Relaxed structures from a DFT study of these cases:
- a Se vacancy with added F near the interface of amorphous Al2O3 on monolayer WSe2
- a Se vacancy near the interface of amorphous Al2O3 on monolayer WSe2

They can include metastable forms and reference structures, such as a clean host or a free molecule. Learned potentials proposed many of the starting structures, and made any amorphous part.

A periodic cell (Al64FH8O100Se32W16, charge -1), relaxed in r2SCAN+rVV10:
221
Lattice="13.1978 0 0 0 11.4296 0 0 0 19.3007" pbc="T T T"
Se 6.745 0.789 1.44
Se 5.087 3.64 1.448
Se 3.433 6.489 1.445
Se 6.741 6.496 1.433
Se 5.089 9.359 1.437
Se 8.405 9.357 1.435
Se 0.167 0.749 1.514
Se 3.437 0.781 1.466
Se 10.062 0.788 1.459
Se 1.794 3.645 1.481
Se 8.404 3.653 1.454
Se 11.707 3.673 1.533
Se 0.135 6.504 1.478
Se 10.044 6.526 1.488
Se 1.791 9.354 1.47
Se 11.695 9.356 1.463
W 3.449 2.689 3.135
W 6.745 2.696 3.107
W 10.04 2.693 3.135
W 5.092 5.549 3.112
W 1.795 5.552 3.137
W 8.384 5.56 3.12
W 0.139 8.402 3.14
W 3.453 8.389 3.112
W 6.744 8.405 3.095
W 10.041 8.42 3.137
W 11.699 11.246 3.141
W 5.1 11.262 3.115
W 8.394 11.257 3.105
W 0.167 2.684 3.157
W 11.695 5.577 3.162
W 1.815 11.249 3.155
Se 0.155 0.772 4.811
Se 3.469 0.787 4.807
Se 6.752 0.79 4.778
Se 10.034 0.767 4.772
Se 1.81 3.65 4.816
Se 5.107 3.647 4.788
Se 8.374 3.657 4.772
Se 11.705 3.653 4.795
Se 0.151 6.505 4.821
Se 3.455 6.493 4.791
Se 6.735 6.512 4.78
Se 10.022 6.519 4.808
Se 1.812 9.326 4.793
Se 5.101 9.351 4.772
Se 8.377 9.36 4.773
Se 11.687 9.356 4.816
F 10.016 2.735 6.783
H 1.492 8.28 7.169
H 1.794 11.388 7.158
H 7.524 8.834 7.521
H 9.614 6.386 7.6
O 6.905 9.547 7.747
O 9.528 9.944 7.703
O 1.556 10.729 7.823
O 12.37 0.859 7.855
Al 10.822 1.825 7.945
O 1.624 2.342 7.979
O 9.577 5.527 8.03
O 1.424 7.727 7.962
O 4.327 7.534 8.085
O 6.956 6.043 8.15
O 12.262 9.079 8.182
O 7.157 3.369 8.302
O 12.202 6.032 8.332
O 4.469 1.95 8.424
Al 8.272 10.898 8.434
O 6.944 0.677 8.476
Al 5.393 8.966 8.5
O 9.427 1.006 8.569
Al 0.057 2.246 8.622
O 11.816 3.248 8.553
O 4.454 4.765 8.568
O 4.381 10.405 8.61
Al 13.026 10.696 8.633
Al 5.483 3.363 8.744
Al 12.932 7.508 8.681
Al 8.063 4.893 8.813
Al 11.04 4.857 8.894
Al 5.474 6.337 8.898
Al 10.679 9.6 8.921
Al 5.298 0.467 9.012
Al 2.824 7.399 8.999
Al 2.827 2.066 9.143
Al 8.205 2.155 9.085
Al 2.56 10.369 9.354
O 9.396 3.629 9.481
O 2.361 5.937 9.834
O 6.037 8.017 9.808
O 11.633 10.884 9.826
O 10.125 8.333 9.982
O 0.886 10.06 9.979
O 2.834 0.536 10.073
Al 3.661 4.718 10.221
O 3.061 8.731 10.178
O 8.452 10.472 10.194
O 0.148 1.746 10.331
O 2.62 3.248 10.48
O 0.092 7.455 10.473
O 5.441 3.38 10.558
O 7.735 4.998 10.672
O 10.774 5.482 10.666
O 5.029 5.929 10.67
O 5.258 0.63 10.758
O 7.883 1.794 10.768
Al 1.059 6.025 11.114
Al 8.746 8.96 11.144
Al 12.092 0.645 11.158
Al 9.354 4.348 11.194
O 0.18 4.454 11.277
Al 10.931 7.304 11.314
Al 0.103 9.302 11.398
Al 8.699 0.297 11.485
Al 5.901 7.657 11.497
Al 6.276 1.818 11.619
Al 1.056 2.806 11.578
Al 6.158 4.738 11.597
Al 3.676 0.62 11.695
O 10.399 0.884 11.735
O 9.266 7.433 11.972
Al 3.153 8.709 11.97
O 7.072 8.881 12.037
O 11.672 8.857 11.994
O 10.568 3.436 12.156
Al 11.836 4.698 12.192
O 12.931 10.898 12.241
O 2.139 6.182 12.446
O 3.763 10.374 12.424
O 1.475 8.858 12.528
O 7.199 0.397 12.621
O 2.05 1.037 12.593
O 6.582 6.345 12.645
O 4.519 7.802 12.624
O 9.199 10.059 12.573
O 12.708 1.874 12.736
O 6.739 3.3 12.694
O 11.822 6.439 12.686
O 4.485 1.891 12.83
O 1.946 3.471 13.103
O 4.645 4.776 13.058
Al 8.261 6.734 13.149
O 8.895 5.095 13.158
Al 10.895 9.933 13.228
Al 10.762 1.908 13.253
Al 0.494 0.519 13.5
Al 7.541 9.643 13.61
Al 2.763 5.133 13.708
O 8.88 2.189 13.814
O 12.339 4.271 13.85
Al 5.14 6.481 13.806
Al 2.908 1.972 13.937
Al 8.104 3.764 13.924
Al 5.357 3.229 13.957
O 10.986 0.035 14.128
Al 7.67 0.98 14.198
Al 4.103 10.38 14.155
Al 11.934 7.074 14.312
Al 1.328 8.98 14.268
Al 0.616 3.554 14.391
O 8.059 8.005 14.375
O 11.051 8.647 14.516
O 5.726 9.944 14.648
O 0.658 10.557 14.739
O 3.695 6.226 14.834
O 8.085 10.839 14.843
O 3.498 0.461 14.9
O 1.127 1.882 14.904
O 6.701 4.3 14.901
O 3.024 9.108 14.855
O 6.295 1.795 14.972
O 11.124 2.308 15.027
O 3.83 3.2 14.993
O 1.546 4.931 15.038
O 0.349 7.67 14.951
Al 11.35 4.058 15.347
O 11.238 5.944 15.498
O 5.991 6.952 15.462
Al 10.802 0.646 15.795
O 9.539 4.175 15.932
Al 7.712 7.625 16.113
O 12.956 3.628 16.248
Al 10.707 8.932 16.249
Al 4.541 6.436 16.346
O 9.092 1.19 16.425
Al 5.92 10.135 16.422
O 12.416 0.537 16.595
Al 6.768 4.693 16.599
O 9.548 7.696 16.635
O 10.082 10.478 16.646
Al 0.367 10.586 16.568
Al 8.386 10.895 16.593
Al 3.378 0.52 16.673
Al 6.235 1.753 16.741
Al 0.461 1.873 16.677
Al 3.781 3.484 16.747
Al 1.044 4.832 16.711
Al 9.803 5.923 16.695
Al 3.186 8.963 16.667
Al 0.353 7.824 16.778
O 7.913 5.968 16.917
O 7.325 9.199 16.858
Al 9.107 2.814 17.019
O 4.992 4.807 17.017
O 12.32 9.079 16.952
O 1.509 9.18 17.03
O 4.224 10.384 16.99
O 6.743 0.137 17.124
O 1.676 0.509 17.116
O 4.486 1.874 17.204
O 7.299 3.098 17.296
O 2.179 3.642 17.358
O 3.896 7.606 17.374
O 0.543 6.284 17.476
O 10.703 5.431 18.131
O 10.393 2.849 18.198
H 11.606 5.772 18.18
H 11.98 2.431 18.348
O 12.981 2.262 18.393
H 10.592 3.812 18.356
H 0.196 2.97 18.908

A periodic cell (Al64FH8O100Se32W16, charge -1), relaxed in r2SCAN+rVV10:
221
Lattice="13.1978 0 0 0 11.4296 0 0 0 19.3007" pbc="T T T"
Se 11.399 1.034 1.434
Se 1.546 1.071 1.387
Se 4.823 1.067 1.375
Se 8.131 1.063 1.389
Se 3.181 3.91 1.419
Se 6.489 3.909 1.426
Se 1.532 6.749 1.425
Se 4.837 6.737 1.399
Se 8.144 6.74 1.411
Se 11.434 6.756 1.444
Se 3.176 9.615 1.377
Se 6.481 9.603 1.361
Se 9.781 9.611 1.383
Se 13.08 9.601 1.374
Se 9.769 3.926 1.492
Se 13.076 3.948 1.49
W 3.186 0.097 3.045
W 6.463 0.088 3.021
W 13.106 0.079 3.029
W 4.831 8.658 3.038
W 8.13 8.661 3.048
W 9.761 0.077 3.065
W 8.123 2.946 3.105
W 11.422 2.948 3.111
W 1.544 2.953 3.097
W 4.83 2.953 3.078
W 3.196 5.807 3.088
W 6.484 5.811 3.088
W 9.782 5.825 3.119
W 13.081 5.835 3.126
W 1.536 8.671 3.058
W 11.432 8.67 3.066
Se 1.539 1.028 4.726
Se 4.834 1.031 4.72
Se 8.078 1.005 4.71
Se 11.474 0.995 4.681
Se 4.841 6.777 4.743
Se 3.194 9.623 4.713
Se 6.471 9.626 4.689
Se 9.773 9.607 4.72
Se 13.084 9.627 4.72
Se 3.19 3.9 4.763
Se 6.472 3.905 4.763
Se 9.775 3.909 4.779
Se 13.082 3.9 4.782
Se 1.554 6.785 4.751
Se 8.117 6.785 4.759
Se 11.429 6.794 4.783
F 9.859 1.734 6.573
H 1.201 7.581 7.057
H 1.419 11.27 7.224
H 9.271 6.219 7.453
Al 10.236 0.607 7.763
O 12.022 0.584 7.813
H 7.197 8.481 7.803
O 9.434 10.34 7.756
O 6.709 9.32 7.868
O 1.214 10.564 7.853
O 1.135 2.148 7.959
O 9.203 5.411 7.966
O 1.087 7.615 8.02
O 3.977 7.451 8.137
O 6.613 6.074 8.161
O 6.375 0.436 8.339
O 11.751 6.064 8.339
O 11.886 8.993 8.277
O 6.823 3.333 8.405
O 4.029 1.885 8.451
Al 12.701 2.143 8.526
O 11.488 3.311 8.456
Al 5.072 8.883 8.546
Al 7.795 10.881 8.51
O 4.146 4.68 8.577
O 3.981 10.258 8.642
Al 12.602 7.436 8.733
Al 12.722 10.573 8.681
O 8.896 0.983 8.782
Al 5.124 3.239 8.775
Al 7.695 4.921 8.849
Al 10.689 4.779 8.873
Al 5.116 6.254 8.933
Al 4.818 0.368 9.026
Al 10.346 9.523 9.035
Al 2.349 1.956 9.12
Al 2.484 7.282 9.066
Al 7.999 2.323 9.282
Al 2.196 10.233 9.381
O 9.055 3.709 9.6
O 11.235 10.857 9.846
O 2.041 5.806 9.891
O 5.674 7.948 9.875
O 9.603 8.266 9.945
O 2.449 0.425 10.064
O 0.516 9.991 10.057
Al 3.336 4.565 10.233
O 2.662 8.611 10.243
O 8.016 10.403 10.221
O 12.903 1.685 10.296
O 2.203 3.142 10.462
O 13.007 7.393 10.504
O 4.996 3.336 10.598
O 7.324 4.998 10.708
O 10.404 5.492 10.694
O 4.647 5.866 10.7
O 4.846 0.555 10.776
O 7.417 1.74 10.806
Al 0.731 5.953 11.145
Al 11.683 0.629 11.176
Al 8.293 8.906 11.178
Al 8.975 4.436 11.294
O 13.004 4.42 11.308
Al 10.488 7.242 11.325
Al 12.916 9.208 11.438
Al 8.281 0.25 11.5
Al 0.634 2.756 11.533
Al 5.759 4.693 11.638
Al 5.488 7.591 11.552
Al 3.26 0.524 11.7
O 9.976 0.865 11.738
Al 5.824 1.748 11.669
O 11.238 8.797 11.894
O 8.839 7.383 11.99
Al 2.733 8.595 12.032
O 6.652 8.83 12.09
O 10.179 3.438 12.2
Al 11.469 4.678 12.213
O 12.437 10.809 12.3
O 3.358 10.282 12.447
O 1.758 6.177 12.511
O 1.649 0.941 12.605
O 1.06 8.811 12.592
O 8.812 10.015 12.573
O 6.794 0.33 12.66
O 12.311 1.812 12.72
O 6.332 3.256 12.723
O 6.177 6.29 12.703
O 11.418 6.416 12.717
O 4.122 7.734 12.692
O 4.095 1.821 12.838
O 1.557 3.407 13.093
O 4.24 4.722 13.094
O 8.486 5.067 13.165
Al 7.844 6.71 13.19
Al 10.551 9.929 13.176
Al 10.347 1.88 13.26
Al 0.085 0.456 13.514
Al 7.13 9.62 13.64
Al 2.382 5.079 13.737
O 8.478 2.155 13.821
Al 2.513 1.907 13.931
O 11.969 4.236 13.868
Al 4.746 6.423 13.867
Al 4.961 3.181 13.99
Al 7.71 3.73 13.955
O 10.566 0.013 14.127
Al 7.284 0.94 14.227
Al 3.709 10.311 14.174
Al 11.554 7.033 14.34
Al 0.936 8.924 14.329
Al 0.24 3.5 14.389
O 7.654 7.976 14.407
O 10.703 8.634 14.486
O 5.335 9.898 14.677
O 0.259 10.501 14.764
O 3.112 0.403 14.905
O 0.726 1.822 14.896
O 6.304 4.272 14.926
O 3.307 6.154 14.892
O 2.633 9.049 14.903
O 7.688 10.797 14.872
O 5.907 1.759 14.997
O 10.729 2.273 15.031
O 3.427 3.136 15.01
O 13.163 7.606 15.001
O 1.163 4.862 15.062
Al 10.971 4.016 15.357
O 10.853 5.899 15.52
O 5.591 6.916 15.517
Al 10.405 0.606 15.795
O 9.13 4.145 15.905
Al 7.316 7.592 16.142
Al 10.32 8.904 16.222
O 12.566 3.566 16.271
O 8.691 1.149 16.414
Al 4.146 6.384 16.404
Al 5.532 10.098 16.449
O 12.02 0.481 16.59
Al 6.382 4.654 16.628
O 9.162 7.663 16.609
Al 13.166 10.528 16.59
Al 7.997 10.854 16.617
Al 2.992 0.468 16.674
Al 0.074 1.804 16.661
Al 0.647 4.775 16.736
Al 9.404 5.891 16.698
Al 2.791 8.913 16.718
O 9.694 10.442 16.652
Al 5.849 1.714 16.767
Al 3.385 3.434 16.766
Al 13.147 7.766 16.826
O 7.523 5.935 16.944
O 6.938 9.163 16.892
Al 8.731 2.773 16.995
O 11.918 9.029 16.965
O 3.837 10.335 17.017
O 1.29 0.445 17.101
O 4.607 4.748 17.053
O 1.109 9.123 17.072
O 6.355 0.099 17.156
O 4.095 1.825 17.216
O 6.928 3.057 17.308
O 1.792 3.603 17.393
O 3.486 7.549 17.429
O 0.126 6.218 17.513
O 10.081 2.788 18.105
O 10.274 5.413 18.153
H 11.182 5.742 18.18
H 11.676 2.307 18.343
H 10.271 3.746 18.283
O 12.672 2.139 18.397
H 13.065 2.898 18.864

A periodic cell (Al64FH8O100Se32W16, charge -1), relaxed in r2SCAN+rVV10:
221
Lattice="13.1978 0 0 0 11.4296 0 0 0 19.3007" pbc="T T T"
Se 6.716 6.561 1.447
Se 8.38 9.424 1.449
Se 0.138 0.813 1.545
Se 3.404 0.848 1.486
Se 6.718 0.856 1.455
Se 10.038 0.853 1.479
Se 1.766 3.708 1.497
Se 5.06 3.705 1.464
Se 8.382 3.718 1.472
Se 0.109 6.574 1.492
Se 3.407 6.557 1.458
Se 10.018 6.593 1.503
Se 1.762 9.427 1.49
Se 5.06 9.428 1.45
Se 11.669 9.427 1.484
Se 11.688 3.737 1.552
W 6.718 2.763 3.123
W 1.769 5.618 3.149
W 5.066 5.615 3.125
W 8.36 5.627 3.135
W 3.425 8.457 3.126
W 6.716 8.473 3.106
W 5.072 11.33 3.131
W 8.369 11.326 3.119
W 0.142 2.75 3.18
W 3.423 2.756 3.153
W 10.018 2.757 3.153
W 11.67 5.645 3.176
W 0.112 8.47 3.158
W 10.015 8.486 3.153
W 1.786 11.316 3.183
W 11.667 11.312 3.169
Se 0.122 0.839 4.842
Se 10.001 0.835 4.797
Se 3.445 0.855 4.827
Se 6.726 0.857 4.792
Se 1.786 3.72 4.834
Se 5.082 3.715 4.803
Se 8.35 3.723 4.787
Se 11.682 3.724 4.812
Se 0.128 6.572 4.834
Se 3.428 6.56 4.802
Se 6.709 6.582 4.791
Se 9.995 6.585 4.825
Se 1.786 9.39 4.815
Se 5.074 9.417 4.784
Se 8.35 9.427 4.781
Se 11.657 9.419 4.837
F 10.048 2.814 6.773
H 1.631 8.213 7.094
H 1.72 0.125 7.228
H 7.497 8.777 7.465
H 9.558 6.335 7.659
O 6.883 9.495 7.688
O 9.491 9.8 7.697
O 1.485 10.853 7.85
O 12.229 0.981 7.963
O 1.595 2.353 7.984
O 9.641 5.456 8.049
O 1.52 7.859 7.99
Al 10.656 2.055 8.142
O 7.011 5.948 8.147
O 4.361 7.495 8.089
O 7.117 3.271 8.24
O 12.308 6.244 8.175
O 12.264 9.185 8.168
O 9.331 0.909 8.407
O 4.431 1.922 8.418
Al 8.243 10.796 8.373
O 6.867 0.567 8.462
Al 5.39 8.944 8.492
Al 0.021 2.301 8.625
O 11.883 3.427 8.561
O 4.464 4.754 8.557
O 4.338 10.359 8.59
Al 5.451 3.331 8.708
Al 8.1 4.741 8.716
Al 13.025 7.681 8.674
Al 12.962 10.808 8.662
Al 11.258 5.065 8.787
Al 5.527 6.303 8.869
Al 10.662 9.6 8.927
Al 5.22 0.424 9.018
Al 8.054 1.953 8.995
Al 2.875 7.387 9.03
Al 2.792 2.053 9.147
O 9.433 3.3 9.3
Al 2.508 10.354 9.338
O 6.091 7.996 9.779
O 2.426 5.923 9.867
O 11.582 10.892 9.873
O 10.14 8.304 9.979
O 0.845 10.069 9.98
O 2.826 0.516 10.068
Al 3.728 4.685 10.246
O 3.062 8.73 10.195
O 8.448 10.434 10.16
O 0.132 1.769 10.34
O 2.635 3.237 10.487
O 5.451 3.372 10.53
O 0.156 7.467 10.454
O 7.888 4.815 10.613
O 10.82 5.406 10.554
O 5.128 5.899 10.644
O 7.844 1.732 10.723
O 5.237 0.606 10.758
Al 9.498 4.09 10.903
Al 1.092 6.028 11.115
Al 8.73 8.931 11.133
Al 12.073 0.658 11.191
O 0.19 4.464 11.279
Al 10.892 7.283 11.312
Al 0.099 9.294 11.408
Al 8.688 0.253 11.466
Al 6.268 4.704 11.54
Al 5.934 7.629 11.475
Al 6.262 1.784 11.622
Al 1.07 2.812 11.574
Al 3.657 0.6 11.697
O 10.359 0.918 11.727
O 9.223 7.38 11.94
Al 3.164 8.692 11.985
O 11.673 8.818 11.989
O 7.06 8.887 12.028
O 10.524 3.453 12.165
Al 11.833 4.682 12.195
O 12.889 10.879 12.266
O 3.762 10.364 12.435
O 2.129 6.199 12.474
O 1.478 8.867 12.529
O 9.209 10.048 12.538
O 7.2 0.381 12.62
O 2.03 1.036 12.584
O 6.639 6.299 12.605
O 4.543 7.763 12.592
O 12.658 1.849 12.731
O 6.757 3.299 12.676
O 11.773 6.41 12.664
O 4.483 1.882 12.817
O 4.629 4.76 13.037
O 1.931 3.468 13.106
Al 8.287 6.746 13.22
Al 10.903 9.921 13.215
Al 10.73 1.883 13.283
Al 0.472 0.517 13.513
O 8.948 5.216 13.589
Al 7.514 9.663 13.606
Al 2.764 5.13 13.716
O 8.866 2.205 13.837
O 12.325 4.253 13.848
Al 5.161 6.436 13.774
Al 2.893 1.968 13.935
Al 5.346 3.225 13.948
Al 8.091 3.789 13.935
O 10.952 0.029 14.123
Al 7.662 0.986 14.196
Al 4.097 10.381 14.165
Al 11.917 7.045 14.304
Al 1.32 8.972 14.268
Al 0.608 3.557 14.408
O 8.048 8.066 14.374
O 11.044 8.628 14.499
O 5.722 9.95 14.647
O 0.648 10.547 14.74
O 3.711 6.22 14.819
O 3.021 9.098 14.845
O 8.088 10.852 14.839
O 3.478 0.461 14.894
O 1.105 1.87 14.893
O 6.65 4.246 14.915
O 0.339 7.654 14.933
O 6.272 1.763 14.963
O 11.121 2.294 15.034
O 3.815 3.193 14.984
O 1.546 4.929 15.046
Al 11.336 4.049 15.366
O 6.014 6.924 15.419
O 11.27 5.932 15.53
Al 10.791 0.629 15.803
O 9.598 4.142 16.065
Al 7.718 7.613 16.101
O 12.959 3.618 16.244
Al 10.702 8.908 16.235
Al 4.566 6.433 16.323
Al 5.915 10.124 16.426
O 9.107 1.177 16.473
O 12.407 0.521 16.597
Al 6.766 4.671 16.603
O 9.545 7.672 16.62
O 10.077 10.453 16.63
Al 0.359 10.57 16.569
Al 8.383 10.882 16.593
Al 3.367 0.519 16.67
Al 6.23 1.74 16.734
Al 0.447 1.862 16.683
Al 3.779 3.481 16.742
Al 1.045 4.822 16.72
Al 9.807 5.898 16.716
Al 3.186 8.954 16.657
Al 0.346 7.804 16.762
O 7.903 5.954 16.914
O 12.316 9.062 16.94
O 7.32 9.186 16.855
O 4.987 4.805 17.017
O 1.506 9.161 17.015
O 4.215 10.384 16.977
O 6.74 0.125 17.124
O 1.666 0.5 17.113
Al 9.113 2.789 17.102
O 4.481 1.868 17.197
O 7.293 3.077 17.31
O 3.943 7.617 17.35
O 2.176 3.624 17.356
O 0.569 6.28 17.484
O 10.69 5.448 18.184
O 10.392 2.829 18.296
H 11.581 5.808 18.26
O 12.967 2.261 18.395
H 11.958 2.424 18.375
H 10.586 3.797 18.42
H 0.187 2.963 18.914

A periodic cell (Al64FH8O100Se32W16, charge -1), relaxed in r2SCAN+rVV10:
221
Lattice="13.1978 0 0 0 11.4296 0 0 0 19.3007" pbc="T T T"
Se 3.62 0.677 1.547
Se 6.919 0.688 1.534
Se 3.619 6.378 1.536
Se 6.924 6.38 1.538
Se 5.271 9.248 1.53
Se 8.579 9.239 1.517
Se 11.881 9.238 1.534
Se 0.348 0.663 1.571
Se 10.236 0.687 1.556
Se 1.969 3.533 1.565
Se 5.272 3.531 1.553
Se 8.573 3.546 1.563
Se 11.867 3.572 1.622
Se 0.314 6.383 1.564
Se 10.22 6.404 1.593
Se 1.976 9.243 1.55
W 0.33 2.58 3.242
W 3.624 2.577 3.224
W 6.928 2.585 3.22
W 10.217 2.601 3.237
W 1.976 5.441 3.223
W 5.27 5.441 3.213
W 8.562 5.444 3.233
W 0.323 8.288 3.218
W 3.632 8.28 3.202
W 6.926 8.294 3.192
W 10.226 8.313 3.216
W 1.989 11.15 3.226
W 8.557 11.135 3.187
W 11.901 11.129 3.207
W 5.275 11.154 3.205
W 11.877 5.461 3.262
Se 10.223 0.64 4.816
Se 0.335 0.667 4.885
Se 3.636 0.673 4.892
Se 6.925 0.669 4.875
Se 1.981 3.538 4.901
Se 5.276 3.536 4.887
Se 8.564 3.542 4.902
Se 11.875 3.542 4.914
Se 0.339 6.395 4.91
Se 3.627 6.387 4.886
Se 6.911 6.406 4.883
Se 10.209 6.42 4.9
Se 1.99 9.232 4.87
Se 5.278 9.244 4.865
Se 8.563 9.244 4.856
Se 11.879 9.244 4.89
F 10.294 2.364 7.033
H 1.523 8.382 7.172
H 1.56 0.193 7.435
Al 10.346 0.708 7.484
H 9.605 6.307 7.525
O 7.243 8.986 7.696
O 9.799 10.353 7.685
O 12.142 0.73 7.82
H 7.57 8.07 7.76
O 1.426 2.069 7.905
O 1.377 10.758 7.853
O 9.554 5.464 7.986
O 4.354 7.581 8.05
O 1.436 7.872 7.993
O 8.687 0.93 8.165
O 6.992 6.145 8.18
O 12.03 6.332 8.203
O 7.128 3.373 8.314
O 12.204 9.163 8.283
O 4.384 1.91 8.404
Al 5.535 9.196 8.443
Al 8.053 10.643 8.362
O 6.308 10.984 8.43
Al 12.981 2.221 8.502
O 4.481 4.765 8.493
O 12.107 3.639 8.568
O 4.018 10.227 8.553
Al 5.435 3.317 8.718
Al 12.945 7.629 8.692
Al 12.938 10.752 8.716
Al 8.037 4.934 8.822
Al 11.122 4.989 8.826
Al 5.467 6.432 8.864
Al 2.869 7.445 8.972
Al 10.648 9.638 9.048
Al 4.871 0.295 9.065
Al 2.67 2.034 9.062
Al 8.348 2.333 9.092
Al 2.392 10.285 9.362
O 9.404 3.655 9.54
O 2.346 5.946 9.755
O 5.954 8.135 9.816
O 9.977 8.302 9.91
O 11.507 10.96 9.902
O 2.81 0.502 10.013
Al 3.633 4.715 10.106
O 0.764 10.13 10.09
O 8.498 10.437 10.111
O 0.033 1.738 10.271
O 2.896 8.669 10.259
O 2.519 3.264 10.354
O 5.36 3.383 10.526
O 0.089 7.478 10.473
O 7.739 1.685 10.584
O 10.753 5.55 10.633
O 4.99 5.952 10.611
O 7.695 5.01 10.661
O 5.148 0.598 10.768
Al 1.073 6.064 11.058
Al 8.68 8.958 11.139
Al 11.996 0.726 11.191
Al 9.348 4.445 11.201
O 0.16 4.528 11.287
Al 10.847 7.307 11.28
Al 8.625 0.282 11.428
Al 0.018 9.286 11.445
Al 6.19 1.813 11.537
Al 0.963 2.86 11.47
Al 5.83 7.729 11.486
Al 6.088 4.767 11.553
Al 3.573 0.58 11.699
O 10.274 0.978 11.71
O 11.553 8.862 11.886
O 9.194 7.44 11.954
Al 3.027 8.61 12.022
O 7.025 8.931 12.037
O 10.529 3.512 12.17
Al 11.815 4.756 12.189
O 12.702 10.878 12.345
O 2.15 6.282 12.402
O 3.655 10.336 12.428
O 9.163 10.098 12.527
O 7.151 0.446 12.566
O 1.957 1.007 12.576
O 6.673 3.299 12.63
O 6.529 6.378 12.61
O 1.357 8.885 12.593
O 12.625 1.891 12.691
O 11.749 6.487 12.686
O 4.48 7.819 12.65
O 4.388 1.899 12.801
O 1.888 3.489 13.034
O 4.597 4.793 13.013
O 8.831 5.128 13.141
Al 8.194 6.763 13.142
Al 10.914 10.037 13.151
Al 10.661 1.963 13.256
Al 0.402 0.552 13.509
Al 7.512 9.672 13.605
Al 2.728 5.166 13.658
O 8.81 2.242 13.81
O 12.302 4.315 13.843
Al 5.109 6.492 13.791
Al 2.833 1.981 13.897
Al 5.278 3.232 13.904
Al 8.005 3.793 13.853
O 10.866 0.121 14.112
Al 7.601 1.021 14.148
Al 4.036 10.381 14.142
Al 0.58 3.59 14.345
Al 11.885 7.131 14.303
Al 1.257 9.031 14.322
O 8.014 8.042 14.362
O 11.047 8.737 14.465
O 5.668 9.979 14.639
O 3.662 6.231 14.811
O 0.591 10.608 14.766
O 8.025 10.895 14.817
O 3.432 0.476 14.878
O 6.23 1.831 14.931
O 1.056 1.917 14.868
O 6.633 4.338 14.85
O 2.959 9.126 14.879
O 11.07 2.368 15.018
O 3.759 3.222 14.951
O 1.504 4.963 14.991
O 0.294 7.703 14.979
Al 11.312 4.112 15.343
O 11.204 5.999 15.492
O 5.951 6.976 15.451
Al 10.74 0.707 15.786
O 9.531 4.231 15.972
Al 7.672 7.669 16.103
O 12.914 3.67 16.247
Al 10.664 8.992 16.201
Al 4.491 6.468 16.327
O 9.048 1.246 16.439
Al 5.866 10.18 16.407
Al 3.326 0.557 16.648
O 12.355 0.592 16.59
Al 6.723 4.743 16.55
O 9.511 7.748 16.595
O 10.027 10.527 16.616
Al 0.304 10.637 16.587
Al 8.335 10.953 16.569
Al 6.187 1.803 16.704
Al 0.408 1.924 16.662
Al 3.732 3.522 16.704
Al 1.004 4.879 16.675
Al 9.772 5.973 16.695
Al 3.129 8.999 16.689
Al 0.289 7.866 16.797
O 7.277 9.247 16.839
O 7.873 6.013 16.896
Al 9.071 2.87 17.034
O 4.948 4.836 16.984
O 12.259 9.13 16.953
O 4.172 10.422 16.992
O 6.69 0.188 17.098
O 1.625 0.562 17.101
O 1.449 9.226 17.053
O 4.437 1.914 17.169
O 7.25 3.15 17.259
O 2.136 3.691 17.327
O 3.842 7.628 17.365
O 0.504 6.318 17.471
O 10.668 5.505 18.144
O 10.338 2.894 18.244
H 11.576 5.831 18.184
O 12.963 2.271 18.41
H 11.967 2.451 18.381
H 10.546 3.853 18.397
H 0.188 2.983 18.911
